DFT results

| Crystal | Symmetry | Case | Method | Remark | Result |
|---|---|---|---|---|---|
| amorphous SiO2 with 4.1 Si-CH3 per nm² | - | C atom (in C3H6O2; bonded to 3 H and C) of reacted EtCOOH (turned into C4H9O2 (with CH3 from the slab, on Si)), coverage 0.69 per nm² | r2SCAN+rVV10 | one small patch, and a learned potential made the glass; other products may be lower | bond length C-H 1.09 Å; bond length C-C 1.52 Å; height above the adsorbate-free surface's top heavy atom 0.1 Å |
| the gas-phase abstraction WO2Cl2 + H → WO2Cl + HCl | - | - | transition-state theory with Eckart tunneling on PW6B95-D3(BJ)//ωB97X-D3(BJ) | not checked against measurements; strong spin-orbit coupling is left out | log10 of the rate constant in cm³ molecule⁻¹ s⁻¹ (100 °C, high-pressure limit) -12.8; log10 of the rate constant in cm³ molecule⁻¹ s⁻¹ (200 °C, high-pressure limit) -12.3; log10 of the rate constant in cm³ molecule⁻¹ s⁻¹ (300 °C, high-pressure limit) -12.0; log10 of the rate constant in cm³ molecule⁻¹ s⁻¹ (400 °C, high-pressure limit) -11.7 |
| amorphous 5:1:6 indium-gallium-zinc oxide | - | O atom (of those within 4 Å) whose 1s level changes most at an O vacancy (charge 0) | r2SCAN with a full core hole | such values missed their lab check; a learned potential made the glass; some sites may ionize in a larger cell; some sites include a lasting rearrangement of the glass | onset of the O K-edge absorption (where the cross-section reaches 0.25 Mb, with 1 eV broadening, calibrated to ZnO's measured peak, mean over 15 sites) 531.62 eV; onset of the O K-edge absorption (where the cross-section reaches 0.25 Mb, with 1 eV broadening, calibrated to ZnO's measured peak, lowest of 15 sites) 530.87 eV; onset of the O K-edge absorption (where the cross-section reaches 0.25 Mb, with 1 eV broadening, calibrated to ZnO's measured peak, highest of 15 sites) 532.59 eV; scatter (1σ) of the onset of the O K-edge absorption (over 15 sites) 0.53 eV; centroid of the O K-edge absorption (over 528 to 548 eV, with 1 eV broadening, calibrated to ZnO's measured peak, mean over 15 sites) 538.40 eV; centroid of the O K-edge absorption (over 528 to 548 eV, with 1 eV broadening, calibrated to ZnO's measured peak, lowest of 15 sites) 537.87 eV |
| the reaction Ni(CO)4(g) + 2 SiH3N(CH3)2(g) → NiSi2(s) + 2 CH3NCH2(g) + 4 CO(g) + 4 H2(g) | - | - | ωB97M-V with measured sublimation enthalpies and rev-vdW-DF2's formation energy of the solid | this method missed its lab check | reaction enthalpy at 298 K 2.25 eV |
| one adsorbed Sb atom on an Ag(111) substrate | - | - | r2SCAN+rVV10 | - | distance to the nearest Ag atom (at its lowest site) 2.69 Å; height above the clean surface's outermost atom (at its lowest site) 2.04 Å; Bader charge (at its lowest site) 0.04 e; magnitude of its Hirshfeld spin moment (at its lowest site) 0.00 μB; energy in the hcp hollow less that in the fcc hollow 0.052 eV |
| splitting of surface-bound MoO(NH)Cl3 into surface-bound MoONCl3 and one hydrogen adatom on the (001) face of beta-Mo2N terminated by molybdenum and nitrogen | - | - | harmonic transition-state theory on rev-vdW-DF2 | this method missed its lab check on barriers; a much lower path may exist | log10 of the forward rate constant in s⁻¹ (200 °C) -3.7; log10 of the forward rate constant in s⁻¹ (300 °C) -0.5; log10 of the forward rate constant in s⁻¹ (400 °C) 1.7; log10 of the backward rate constant in s⁻¹ (300 °C, per site at unit coverages) 3.0 |
| isolated neutral F–Cu diatomic system | - | zero of energy at infinitely separated atoms, lowest electronic state obtained | scalar-relativistic r2SCAN | not checked against measurements | interaction energy (0.15 Å apart) 8901.5 eV; interaction energy (0.2 Å apart) 5045.3 eV; interaction energy (0.25 Å apart) 3158.5 eV; interaction energy (0.3 Å apart) 2129.8 eV; interaction energy (0.35 Å apart) 1449.8 eV; interaction energy (0.4 Å apart) 989.0 eV |
| gaseous WSF2⁺ | - | doublet, cation of: difluorosulfidotungsten | ωB97X-D3(BJ) | - | zero-point energy 0.166 eV |
| NiAl | Pm-3m | under a constant hydrostatic pressure of 4 GPa, in tension along [100], other stresses relaxed, stress and strain counted from the hydrostatic state | r²SCAN | past the first instability in r2SCAN | strain enthalpy (at 40% tensile strain) 352.1 meV/atom; strain enthalpy (at 42.5% tensile strain) 404.8 meV/atom; strain enthalpy (at 45% tensile strain) 461.3 meV/atom; strain enthalpy (at 47.5% tensile strain) 520.9 meV/atom; strain enthalpy (at 50% tensile strain) 583.3 meV/atom; strain enthalpy (at 52.5% tensile strain) 647.8 meV/atom |
| wurtzite-type AlN | - | (0001) film with εxx = εyy = +2% in the film plane, all dipoles reversed together via the layered hexagonal structure | r²SCAN | not checked against measurements | switching barrier 290.3 meV per formula unit |
| Co adatom on bare GaAs(110) | - | - | r2SCAN+rVV10 | - | distance to the nearest Ga atom (at the easiest hop's saddle) 2.36 Å; height above the clean surface's outermost atom (at the easiest hop's saddle) -0.21 Å; Bader charge (at the easiest hop's saddle) 0.27 e; magnitude of its Hirshfeld spin moment (at the easiest hop's saddle) 1.58 μB |
| orthorhombic HfO2 (space group Pbca, antipolar) | - | polar-phase (001) in-plane lattice, ε∥ = -1%, this phase in its lowest-energy epitaxial orientation | r2SCAN+rVV10 | - | volume per cation site 32.61 Å³; mean in-plane stress (positive if tensile) -3.3 GPa |